Formula & Space group & Case & Method & Remark & Result \\
\hline
ordered Sn0.6Ge0.1Si0.3 & P1, #1 & V_Si^{×} (next to 1 Ge and 3 Si), 30-atom supercell & r²SCAN & doubtful: a label or description may not fit the structure that was computed & density of states within about 0.4 eV of the Fermi level 0.235 states/eV per atom \\
Sc3SiC & Pm-3m & As substituting for Si, 1 in 7 & PET-OMat-S (machine-learned potential) & - & substitution energy -0.48 eV \\
La2Ni2O5 & C2/c, #15 & - & PBEsol & doubtful: the moment doesn't fit the electron count, so bands are partly filled on this k-mesh & density of states within about 0.4 eV of the Fermi level 0.249 states/eV per atom; spin polarisation near the Fermi level -39.99 %; largest spin moment on one atom 0.990 μB \\
YTiCu3Pd3 & Pm, #6 & - & WC & - & density of states within about 0.4 eV of the Fermi level 0.582 states/eV per atom \\
Ge3SiC & Cm, #8 & - & GFN1-xTB (tight binding) & - & density of states within about 0.4 eV of the Fermi level 0.064 states/eV per atom \\
TiVMo2N4 & P-6m2 & - & PET-OMat-S (machine-learned potential) & without LO-TO splitting & highest zone-center phonon frequency 642 cm⁻¹ \\
TiCoAs & Pnma, #62 & Nb_Ti, 1 out of 8 & r²SCAN & - & substitution energy 0.85 eV \\
B20 nickel monosilicide & P2_13, #198 & (001)-oriented surface, film thickness 11.2 Å & r²SCAN & - & density of states within about 0.2 eV of the Fermi level 0.317 states/eV per atom \\
Sc2MnRh3 & Cmmm, #65 & (100)-oriented surface, film thickness 8.7 Å & PBEsol & - & density of states within about 0.2 eV of the Fermi level 0.583 states/eV per atom; spin polarisation near the Fermi level -10.94 %; largest spin moment on one atom 4.009 μB \\
Hf4GeC2Bi & P-6m2 & - & vdW-DF3-opt1 & - & density of states within about 0.4 eV of the Fermi level 0.423 states/eV per atom \\
Sc4Pd2NiZn & R-3m & (11-20) surface, 11.5 Å film & PBEsol & - & calculated band gap 0.00 eV \\
LiCu2TaS4 & P-42m, #111 & - & r²SCAN & - & shear modulus (Hill average) 15.04 GPa; Young's modulus (Hill average) 37.68 GPa; elastic constant C11 85.45 GPa; elastic constant C12 12.25 GPa; elastic constant C13 3.91 GPa; elastic constant C33 37.84 GPa \\